- gas-phase ion-pair formation e⁻ + SnHEt → SnEt⁺ + H⁻ + e⁻: PBE0-D3(BJ)//ωB97X-D3(BJ) (remark: not checked against measurements) thermochemical onset at 0 K 8.63 eV